Computed values

- Ca2Cu3O5 in Cmmm, No. 65: r2SCAN and HSE06 static dielectric constant κ 12